Calculated properties

Formula & Symmetry & System & Theory & Remark & Result & measured \\
\hline
ordered CdTe0.8Se0.2 & Imm2, #44 & - & DD-r²SCANH with spin-orbit coupling & - & excess of the least direct gap over the band gap by DD-r2SCANH 0.00 eV & - \\
AuTa2(100) surface & P42/mnm, #136 & - & DFT (r2SCAN) & - & work function 4.71 eV & - \\
CoCeSi & P4/nmm, #129 & - & DFT (r2SCAN) & - & net moment 0.13 μB/atom & - \\
PdSi26C27 & F-43m, #216 & - & DFT (r2SCAN) & the magnetic order is undecided & largest atomic moment 0.19 μB; magnetisation 0.00 T; size of the spin polarisation at Fermi level 0.00 %; lead of parallel spins over the best other order -4 meV per magnetic atom & - \\
Ba2Zn3As2O2 & I4/mmm & - & hybrid DFT (HSE06) & - & net moment 0.00 μB/atom & - \\
Ga2Na2GeS6 & Fdd2, #43 & - & DFT (r2SCAN) & - & energy of formation -0.97 eV/atom & - \\
SnZnSbP & I212121, #24 & - & r²SCAN+rVV10 & - & density 5.28 g/cm³; energy above competing phases 56 meV/atom; cohesive energy 2.99 eV/atom & - \\
CuSm2CsSe4 & Cmcm, #63 & - & DFT (r2SCAN) & - & bulk modulus 47 GPa & - \\
Ba2(O2)F2 & C2/m & - & G0W0@r²SCAN & - & computed band gap by G0W0 6.24 eV & - \\
Y4BS3 & R-3m, #166 & - & r²SCAN+rVV10 & - & shear modulus 57 GPa; Young's modulus 143 GPa & - \\
Th2Cu2Sn & Cmmm & (061) surface & DFT (r2SCAN) & - & work function 3.48 eV & - \\
Sr24Hf5MoO36 & P-3 & (2-10) surface & DFT (r2SCAN) & - & surface energy 0.86 J/m2 & - \\
Nb2BaO6(011) surface & C2221, #20 & - & DFT (r2SCAN) & from the mean of two faces 0.9 eV apart; about 1.0 eV less on a face of like energy & semilocal electron affinity 3.34 eV; semilocal ionisation energy 6.92 eV & - \\
Sn16BeMg15O48 & R3, #146 & - & r²SCANh & - & volume 11.2 Å³/atom & - \\
Rh4In3Ga & P4/mmm & (111) surface & DFT (r2SCAN) & - & surface energy 1.49 J/m2 & - \\
Sn2La & Cmcm, #63 & - & r²SCAN+rVV10 & - & volume 29.7 Å³/atom & - \\
Cu3MnBr6O18 & P-1, #2 & - & DFT (r2SCAN) & - & bulk modulus 23 GPa & - \\
GeNb2O6 & C2/c & Zr on Nb's site & r²SCAN, against HSE06's band edges & - & defect's donor level, below the conduction-band bottom 1.87 eV; defect's deepest level, from the nearer band edge 0.86 eV; defect's acceptor level, above the valence-band top 0.86 eV; defect's classical barrier to capture 0.33 eV; peak energy of the acceptor's emission 1.05 eV & - \\
Ti2Ta2NbC5 & R3m & - & DFT (r2SCAN) & - & volume 10.8 Å³/atom & - \\
PrCuGe & P-6m2 & - & DFT (r2SCAN) & - & energy of formation -0.70 eV/atom & - \\
Sr2TeS & P4/mmm & (110) surface & r²SCAN+rVV10 & - & ionization energy 4.88 eV & - \\
ScC & Pnma, #62 & - & DFT (r2SCAN) & - & density 3.81 g/cm³; energy above competing phases 8 meV/atom; cohesive energy 6.41 eV/atom; states at Fermi level 0.27 per eV per atom & ScC (Fm-3m): density 3.59 g/cm³ \\
BaTeO3(001) surface & P21/m, #11 & - & HSE06, as a correction to r²SCAN+rVV10 & - & ionisation energy by HSE06 at the most stable face 5.66 eV; electron affinity by HSE06 1.88 eV & - \\
Gd3WO9B(10-11) surface & P63, #173 & - & DFT (r2SCAN) & - & surface energy 1.10 J/m2 & - \\